## Na2PtPb4 in P4/mmm
r²SCAN results
shear modulus of elasticity: 13 GPa
E: 34 GPa

## SrHgTe2 in R3m
r2SCAN+rVV10 results
average volume per atom: 37.0 A^3/atom

## LaCeBi in I4/mmm
r²SCAN results
net spin moment: 0.41 μB per atom

## Ba2AgIrO6 in I4/m
r²SCAN results
average volume per atom: 14.4 A^3/atom